Computed values

harmonic transition-state theory on rev-vdW-DF2 gives the reaction Sc(Me-amd)Cp2* → Sc(cyclo[CCHCHCHCH])(Me-amd)(Cp)* + H* on Al/Sc-terminated Al3Sc(111) (Me-amd: N,N'-dimethylacetamidinate) (remark: this method missed its lab check on barriers; a lower path, on which other bonds change too, may exist) a log10 of the forward rate constant in s⁻¹ at 200 °C of 4.2, a log10 of the forward rate constant in s⁻¹ at 300 °C of 5.8, a log10 of the forward rate constant in s⁻¹ at 400 °C of 7.0, a log₁₀(k_−1/s⁻¹), reverse step, per site with θ = 1 for each reacting adsorbate, T = 300 °C of -3.8 and a log10 of the reactive uptake coefficient per gas-surface collision at T = 300 °C of -3.0.
harmonic transition-state theory on r²SCAN+rVV10//rev-vdW-DF2 predicts that the reaction SiH3F* → SiH2F* + H* on Si-terminated tetragonal MoSi2(112) (remark: the same calculation in rev-vdW-DF2 missed its lab check on barriers) has a log10 of the forward rate constant in s⁻¹ at 200 °C of 8.8, a log10 of the forward rate constant in s⁻¹ at 300 °C of 9.2, a log10 of the forward rate constant in s⁻¹ at 400 °C of 9.6, a log₁₀(k_−1/s⁻¹), reverse step, per site with θ = 1 for each reacting adsorbate, T = 300 °C of -0.2 and a log10 of the reactive uptake coefficient per gas-surface collision at T = 300 °C of -3.2.
harmonic transition-state theory on optB88-vdW//rev-vdW-DF2 gives the reaction Co(iPr-amd)2* + H* → Co(iPr-amd)* + HiPr-amd* on Co(0001) (HiPr-amd: N,N'-diisopropylacetamidine, iPr-amd: N,N'-diisopropylacetamidinate) (remark: the same calculation in rev-vdW-DF2 missed its lab check on barriers; the saddle is only one stage's, and another may be higher; the barrier may be far too high, as the path may not begin at the reactant's lowest pose; DFT didn't follow the whole path) a log10 of the site-normalized forward rate constant in s⁻¹ at unit coverages, 200 °C of -14.2, a log10 of the site-normalized forward rate constant in s⁻¹ at unit coverages, 300 °C of -9.8, a log10 of the site-normalized forward rate constant in s⁻¹ at unit coverages, 400 °C of -6.7 and a log₁₀(k_−1/s⁻¹), reverse step, per site with θ = 1 for each reacting adsorbate, T = 300 °C of -8.6.
harmonic transition-state theory on rev-vdW-DF2 gives the formation of Al(CH3CH(CH2)CH3)3Cl* and Ti(CH3)Cl2* from Al(CH3CH(CH2)CH3)3* and Ti(CH3)Cl3* on the Al termination of γ-TiAl(110) (remark: this method missed its lab check on barriers; the saddle is only one stage's, and another may be higher; DFT didn't follow the whole path) a log10 of the site-normalized forward rate constant in s⁻¹ at unit coverages, 200 °C of 9.3, a log10 of the site-normalized forward rate constant in s⁻¹ at unit coverages, 300 °C of 10.3, a log10 of the site-normalized forward rate constant in s⁻¹ at unit coverages, 400 °C of 10.9 and a log₁₀(k_−1/s⁻¹), reverse step, per site with θ = 1 for each reacting adsorbate, T = 300 °C of 11.2.
harmonic transition-state theory on r²SCAN+rVV10//rev-vdW-DF2 predicts that the formation of CH2C* and an adsorbed hydrogen atom from CH3C* on silicon-terminated C49-type TiSi2(021) (Miller indices for a < c < b) (remark: the same calculation in rev-vdW-DF2 missed its lab check on barriers) has a log10 of the forward rate constant in s⁻¹ at 200 °C of 0.7, a log10 of the forward rate constant in s⁻¹ at 300 °C of 2.6, a log10 of the forward rate constant in s⁻¹ at 400 °C of 4.0 and a log₁₀(k_−1/s⁻¹), reverse step, per site with θ = 1 for each reacting adsorbate, T = 300 °C of 5.4.
harmonic transition-state theory on optB88-vdW//rev-vdW-DF2 gives the reaction Zn(Me-amd)* → Zn* + Me-amd* on Ni(111) (Me-amd: N,N'-dimethylacetamidinate) (remark: the same calculation in rev-vdW-DF2 missed its lab check on barriers) a log10 of the forward rate constant in s⁻¹ at 200 °C of 9.6, a log10 of the forward rate constant in s⁻¹ at 300 °C of 9.9, a log10 of the forward rate constant in s⁻¹ at 400 °C of 10.2 and a log₁₀(k_−1/s⁻¹), reverse step, per site with θ = 1 for each reacting adsorbate, T = 300 °C of 6.7.
harmonic transition-state theory on r²SCAN+rVV10//rev-vdW-DF2 predicts that dissociation of H from adsorbed AlH3(N(CH3)3), leaving AlH2(N(CH3)3)* with H* also adsorbed, at Ru(0001) (remark: the same calculation in rev-vdW-DF2 missed its lab check on barriers; it probably has a faster way to split) has a log10 of the forward rate constant in s⁻¹ at 200 °C of 12.9, a log10 of the forward rate constant in s⁻¹ at 300 °C of 13.0, a log10 of the forward rate constant in s⁻¹ at 400 °C of 13.1, a log₁₀(k_−1/s⁻¹), reverse step, per site with θ = 1 for each reacting adsorbate, T = 300 °C of 12.8 and a log10 of the reactive uptake coefficient per gas-surface collision at T = 300 °C of 0.0.
harmonic transition-state theory on RPBE//rev-vdW-DF2 gives C2H5(a) → CH3(a) + CH2(a) at the Si-terminated NbSi2(10-12) surface (remark: the surface itself rearranges) a log10 of the forward rate constant in s⁻¹ at 200 °C of -7.2, a log10 of the forward rate constant in s⁻¹ at 300 °C of -3.6, a log10 of the forward rate constant in s⁻¹ at 400 °C of -1.1 and a log₁₀(k_−1/s⁻¹), reverse step, per site with θ = 1 for each reacting adsorbate, T = 300 °C of -3.9.
harmonic transition-state theory on optB88-vdW//rev-vdW-DF2 predicts that the reaction SiOC(CH3)(CHC(CH3)(O))* → acac* + Si* on Co/Si-terminated CoSi(100) (acac: acetylacetonate) (remark: the same calculation in rev-vdW-DF2 missed its lab check on barriers) has a log10 of the forward rate constant in s⁻¹ at 200 °C of 4.5, a log10 of the forward rate constant in s⁻¹ at 300 °C of 6.0, a log10 of the forward rate constant in s⁻¹ at 400 °C of 7.1 and a log₁₀(k_−1/s⁻¹), reverse step, per site with θ = 1 for each reacting adsorbate, T = 300 °C of 6.6.
harmonic transition-state theory on optB88-vdW//rev-vdW-DF2 gives SiCl4* dissociation to SiCl3* + Cl* at the (111) surface of rhodium (remark: the same calculation in rev-vdW-DF2 missed its lab check on barriers; the saddle is mainly another motion than the bond's breaking) a log10 of the forward rate constant in s⁻¹ at 200 °C of 8.3, a log10 of the forward rate constant in s⁻¹ at 300 °C of 9.0, a log10 of the forward rate constant in s⁻¹ at 400 °C of 9.4, a log₁₀(k_−1/s⁻¹), reverse step, per site with θ = 1 for each reacting adsorbate, T = 300 °C of -5.3 and a log10 of the reactive uptake coefficient per gas-surface collision at T = 300 °C of -1.3.
harmonic transition-state theory on optB88-vdW//rev-vdW-DF2 gives the step in which adsorbed NH3 and adsorbed O react to give adsorbed NH2 and adsorbed OH on Mo(321) (remark: the same calculation in rev-vdW-DF2 missed its lab check on barriers; a lower minimum lies just before the saddle) a log10 of the site-normalized forward rate constant in s⁻¹ at unit coverages, 200 °C of 6.3, a log10 of the site-normalized forward rate constant in s⁻¹ at unit coverages, 300 °C of 7.3 and a log10 of the site-normalized forward rate constant in s⁻¹ at unit coverages, 400 °C of 8.0.
harmonic transition-state theory on r²SCAN+rVV10//rev-vdW-DF2 predicts that the step in which adsorbed CH3CHC(O)CHCHCHC and adsorbed O react to give adsorbed CH3CHC(O)CCHCHC and adsorbed OH on Ir(111) (remark: the same calculation in rev-vdW-DF2 missed its lab check on barriers) has a log10 of the site-normalized forward rate constant in s⁻¹ at unit coverages, 200 °C of -0.1, a log10 of the site-normalized forward rate constant in s⁻¹ at unit coverages, 300 °C of 2.2, a log10 of the site-normalized forward rate constant in s⁻¹ at unit coverages, 400 °C of 3.9 and a log₁₀(k_−1/s⁻¹), reverse step, per site with θ = 1 for each reacting adsorbate, T = 300 °C of 6.1.
harmonic transition-state theory on optB88-vdW//rev-vdW-DF2 gives the reaction Ti(CH3CH(CH3)O)2(NH)* → Ti(CH3CH(CH3)O)2* + NH* on N/Ti-terminated TiN(100) (remark: the same calculation in rev-vdW-DF2 missed its lab check on barriers) a log10 of the forward rate constant in s⁻¹ at 200 °C of -12.6, a log10 of the forward rate constant in s⁻¹ at 300 °C of -8.3, a log10 of the forward rate constant in s⁻¹ at 400 °C of -5.3 and a log₁₀(k_−1/s⁻¹), reverse step, per site with θ = 1 for each reacting adsorbate, T = 300 °C of 6.4.
harmonic transition-state theory on rev-vdW-DF2 predicts that the reaction CH2NH* → CH2N* + H* on Al-terminated RuAl(100) (remark: this method missed its lab check on barriers) has a log10 of the forward rate constant in s⁻¹ at 200 °C of -2.7, a log10 of the forward rate constant in s⁻¹ at 300 °C of 0.1, a log10 of the forward rate constant in s⁻¹ at 400 °C of 2.1, a log₁₀(k_−1/s⁻¹), reverse step, per site with θ = 1 for each reacting adsorbate, T = 300 °C of 0.8 and a log10 of the reactive uptake coefficient per gas-surface collision at T = 300 °C of -2.6.
harmonic transition-state theory on rev-vdW-DF2 predicts that the reaction CH3CO* → CH3C* + O* on Ru/Si-terminated CsCl-type RuSi(110) (remark: this method missed its lab check on barriers) has a log10 of the forward rate constant in s⁻¹ at 200 °C of 0.5, a log10 of the forward rate constant in s⁻¹ at 300 °C of 2.5, a log10 of the forward rate constant in s⁻¹ at 400 °C of 3.9 and a log₁₀(k_−1/s⁻¹), reverse step, per site with θ = 1 for each reacting adsorbate, T = 300 °C of 1.3.
harmonic transition-state theory on rev-vdW-DF2 predicts that AlH3Cl* dissociation to AlH2Cl* + H* at the (111) surface of copper (remark: this method missed its lab check on barriers) has a log10 of the forward rate constant in s⁻¹ at 200 °C of 12.3, a log10 of the forward rate constant in s⁻¹ at 300 °C of 12.4, a log10 of the forward rate constant in s⁻¹ at 400 °C of 12.5 and a log₁₀(k_−1/s⁻¹), reverse step, per site with θ = 1 for each reacting adsorbate, T = 300 °C of 11.6.
harmonic transition-state theory on optB88-vdW//rev-vdW-DF2 gives the surface reaction PH(ads) → H(ads) + P(ads) on Si-terminated Mo3Si(110) (remark: the same calculation in rev-vdW-DF2 missed its lab check on barriers) a log10 of the forward rate constant in s⁻¹ at 200 °C of 11.5, a log10 of the forward rate constant in s⁻¹ at 300 °C of 11.9, a log10 of the forward rate constant in s⁻¹ at 400 °C of 12.1 and a log₁₀(k_−1/s⁻¹), reverse step, per site with θ = 1 for each reacting adsorbate, T = 300 °C of 11.5.
harmonic transition-state theory on RPBE//rev-vdW-DF2 predicts that the surface reaction Ta(CH3)Cl4* + H* → TaCl4* + CH4* on the Al-terminated Al3Ta(110) surface (remark: a lower minimum lies just before the saddle) has a log10 of the site-normalized forward rate constant in s⁻¹ at unit coverages, 200 °C of 6.7, a log10 of the site-normalized forward rate constant in s⁻¹ at unit coverages, 300 °C of 7.7 and a log10 of the site-normalized forward rate constant in s⁻¹ at unit coverages, 400 °C of 8.3.
harmonic transition-state theory on r²SCAN+rVV10//rev-vdW-DF2 gives Al(CH3)3I* → Al(CH3)3* + I* on the Al-terminated Al3Ti(110) surface (remark: the same calculation in rev-vdW-DF2 missed its lab check on barriers; only an estimate, as no saddle converged) a log10 of the forward rate constant in s⁻¹ at 200 °C of 11.7, a log10 of the forward rate constant in s⁻¹ at 300 °C of 12.0, a log10 of the forward rate constant in s⁻¹ at 400 °C of 12.3 and a log₁₀(k_−1/s⁻¹), reverse step, per site with θ = 1 for each reacting adsorbate, T = 300 °C of 8.2.
harmonic transition-state theory on optB88-vdW//rev-vdW-DF2 predicts that SiBrI3* → SiI3* + Br* on the Si-terminated TaSi2(10-12) surface (remark: the same calculation in rev-vdW-DF2 missed its lab check on barriers; further bonds break past the saddle) has a log10 of the forward rate constant in s⁻¹ at 200 °C of 11.5, a log10 of the forward rate constant in s⁻¹ at 300 °C of 11.7, a log10 of the forward rate constant in s⁻¹ at 400 °C of 11.8, a log₁₀(k_−1/s⁻¹), reverse step, per site with θ = 1 for each reacting adsorbate, T = 300 °C of -0.9 and a log10 of the reactive uptake coefficient per gas-surface collision at T = 300 °C of 0.0.
harmonic transition-state theory on optB88-vdW//rev-vdW-DF2 predicts that the reaction B2* → 2 B* on Al/Ni-terminated NiAl(110) (remark: the same calculation in rev-vdW-DF2 missed its lab check on barriers; the surface itself rearranges; the saddle has no imaginary mode on a rigid slab) has a log10 of the forward rate constant in s⁻¹ at 200 °C of 2.3, a log10 of the forward rate constant in s⁻¹ at 300 °C of 4.2 and a log10 of the forward rate constant in s⁻¹ at 400 °C of 5.5.
harmonic transition-state theory on optB88-vdW//rev-vdW-DF2 predicts that COH* → OH* + C* on Si-terminated PtSi(011) (b < a < c setting) (remark: the same calculation in rev-vdW-DF2 missed its lab check on barriers; the surface itself rearranges) has a log10 of the forward rate constant in s⁻¹ at 200 °C of -2.5, a log10 of the forward rate constant in s⁻¹ at 300 °C of 0.1 and a log10 of the forward rate constant in s⁻¹ at 400 °C of 2.0.
harmonic transition-state theory on rev-vdW-DF2 predicts that the reaction Ni(CH2CHCH2)* + H* → Ni* + CH3CHCH2* on Ni/Si-terminated NiSi(111) (remark: this method missed its lab check on barriers; the saddle is only one stage's, and another may be higher; DFT didn't follow the whole path) has a log10 of the site-normalized forward rate constant in s⁻¹ at unit coverages, 200 °C of 0.2, a log10 of the site-normalized forward rate constant in s⁻¹ at unit coverages, 300 °C of 2.5, a log10 of the site-normalized forward rate constant in s⁻¹ at unit coverages, 400 °C of 4.2 and a log₁₀(k_−1/s⁻¹), reverse step, per site with θ = 1 for each reacting adsorbate, T = 300 °C of 3.5.
harmonic transition-state theory on RPBE//rev-vdW-DF2 gives the step in which adsorbed WCl2 and adsorbed H react to give adsorbed WCl and adsorbed HCl on W(110) (remark: only an estimate, as no saddle converged) a log10 of the site-normalized forward rate constant in s⁻¹ at unit coverages, 200 °C of -10.5, a log10 of the site-normalized forward rate constant in s⁻¹ at unit coverages, 300 °C of -5.9, a log10 of the site-normalized forward rate constant in s⁻¹ at unit coverages, 400 °C of -2.6 and a log₁₀(k_−1/s⁻¹), reverse step, per site with θ = 1 for each reacting adsorbate, T = 300 °C of 10.3.